compound	case	functional	remark	result
H-covered GaN(000-1)	neutral As atom on N's site, H on three top atoms in four, 1.05 nm² cell	HSE06-D3(BJ)//r2SCAN+rVV10	r2SCAN+rVV10 missed its lab check	segregation energy from the fifth atomic layer to a covered site in the top atomic layer (negative if favorable) -0.50 eV; energy change on moving the solute from the fifth atomic layer to a threefold top-layer site (negative if favourable) -2.60 eV; segregation energy E$_{seg}$ in the third atomic layer relative to the fifth (negative if favourable) -0.36 eV
H-covered (0001) surface of GaN	neutral Ca atom on Ga's site, fractional H surface coverage 0.75, slab supercell with 1.05 nm² surface area per side	HSE06-D3(BJ)//r2SCAN+rVV10	r2SCAN+rVV10 missed its lab check; includes a rearrangement of the surface; its electronic state is in doubt; may include the trapping of the dopant's carrier; other bonds change too; the polar slab has an unscreened field	segregation energy from the fifth atomic layer to a covered site in the top atomic layer (negative if favorable) -2.36 eV
H-covered AlN(0001)	neutral Y atom on Al's site, H on three top atoms in four, 1.00 nm² cell	RPBE//r2SCAN+rVV10	r2SCAN+rVV10 missed its lab check; includes a rearrangement of the surface	segregation energy from the fifth atomic layer to the top atomic layer (a covered site) (negative if favourable) -2.59 eV; segregation energy from the fifth atomic layer to the top atomic layer (a threefold site) (negative if favourable) -2.55 eV; segregation energy from the fifth to the third atomic layer, negative if favorable 0.03 eV